- bare Mo(110) surface, surface Mo atom (bonded to H and 10 Mo; level with the adsorbate-free surface's top heavy atom; one of 3 alike) beside reacted SiH4 (split into SiH (on Mo) and 3 × H (on Mo)), coverage = 0.89/nm2: PBEsol ΔSCF on r2SCAN+rVV10 geometries (remark: its lab check passed, but had no case like this; other products may be lower) Mo 3d5/2 binding energy (referenced to the Fermi level, calibrated to one measured line) 227.69 eV, Mo 3d5/2 BE shift from the substrate signal -0.20 eV